Calculated properties

| formula | symmetry | functional | mean atoms-in-molecules (AIM) basin volume for Y [Å3] | mean atoms-in-molecules (AIM) basin volume for Al [Å3] | mean atoms-in-molecules (AIM) basin volume for Ge [Å3] |
|---|---|---|---|---|---|
| YAlGe | P-6m2 | DFT (r2SCAN) | 16.8 | 13.3 | 31.9 |